First-principles data

low-density a-InGaZnO4 (ρ = 5.53 g/cm³), O atom (bonded to 2 Ga and 1 Zn; 3.50 Å from the defect) at an O vacancy (charge +2; the missing O was bonded to 3 In and 1 Ga; nearest metals Ga at 2.1 Å, In at 2.3 Å, In at 2.6 Å, In at 2.6 Å and Ga at 3.3 Å)
functional: r2SCAN meta-GGA
remark: such values missed their lab check; a learned potential made the glass; includes a lasting rearrangement of the glass
¹⁷O C_Q: 6.25 MHz
asymmetry ηQ of the quadrupole coupling tensor: 0.72

α-cristobalite SiO2(101) surface with 4.9 single silanol groups per nm², O atom (in C9H17HfN2O3; bonded to O and C; accepting an H bond from O) of the adsorbed product of the step O-Hf(C5H5)(NMe2)2* + O3 → O-Hf(NMe2)2(C5H5O3)* (earlier: HfCp(NMe2)3 binds at O-H and loses NMe2 as HNMe2), adsorbed at a surface density of 0.61 × 10¹⁴ per cm²
functional: r²SCAN ΔSCF on r²SCAN+rVV10 geometries
remark: its lab check passed, but had no case like this; the product may have lower forms; less sure, as electrons probably drifted into a level that the hole pulls down
O 1s XPS peak position on a binding-energy scale zeroed at the adsorbate-free surface's vacuum level and calibrated with one measured line: 539.15 eV
oxygen 1s core-electron binding energy shift (ΔCEBE) from the same level in the substrate: 1.18 eV
O 1s final-state shift vs. the substrate line: -0.68 eV

amorphous In-Ga-O with In:Ga = 1:5, O atom (bonded to 3 Ga; 2.44 Å from the defect) at an O vacancy holding one H (charge +1; as H on metal; the missing O was bonded to 3 Ga; nearest metals Ga at 2.0 Å, Ga at 2.2 Å, Ga at 2.7 Å, Ga at 3.0 Å and Ga at 3.3 Å)
functional: r2SCAN meta-GGA
remark: such values missed their lab check; a learned potential made the glass; includes a lasting rearrangement of the glass
¹⁷O C_Q: 5.37 MHz
asymmetry ηQ of the quadrupole coupling tensor: 0.55

Si-I, Gd_Si, 1×10²⁰ cm⁻³ defects in the +1 charge state, Gd displaced from the lattice site on relaxation, without phonon–carrier scattering
functional: HSE06 (partly with r²SCAN force constants) + T-matrix and Boltzmann transport
remark: the same calculation in r2SCAN missed its lab check on dopants that give free carriers; from a small supercell, whose images affect the defect strongly
lattice thermal conductivity at 300 K with a boundary scattering length of 20 nm: 11.4 W m-1 K-1
lattice thermal conductivity at 300 K with a boundary scattering length of 100 nm: 18.8 W m-1 K-1
lattice thermal conductivity at 300 K with a boundary scattering length of 1000 nm: 24.8 W m-1 K-1